Calculated properties

| formula | symmetry | expt. | theory | enthalpy of formation [eV atom⁻¹] |
|---|---|---|---|---|
| V2O5 | Cc | V2O5 (Pmmn): formation enthalpy -1552 kJ/mol, or -2.298 eV/atom (298 K) | r²SCAN | -2.5 |
| monoclinic yttrium manganese oxide Y2Mn2O5 | C2/m | - | r2SCAN+U | -3.0 |
| tetragonal C1 Ge2 | P42/ncm | - | r²SCAN | 0.4 |
| triclinic scandium molybdenum oxide ScMoO2 | P-1 | - | r²SCAN | -2.7 |
| RbFe2S3 | Cmcm | - | r2SCAN+rVV10 | -0.9 |
| ZnPdScF7 | P1 | - | r²SCAN | -2.9 |
| Ge2Si3Se5 | P-4m2 | - | r2SCAN+rVV10 | -0.3 |
| orthorhombic Co1 H1 Mn2 O6 | Pmn21 | - | r²SCAN | -1.7 |
| W4CrFePtCu | P-1 | - | r²SCAN | 0.0 |
| SrCuZnF7 | P21/c | - | r²SCAN | -2.7 |
| orthorhombic tantalum cobalt arsenide TaCo2As3 | Cmcm | - | r2SCAN+rVV10 | -0.1 |
| tetragonal Cd1 Ge2 Sn1 Te4 | P4/mmm | - | r2SCAN+rVV10 | -0.2 |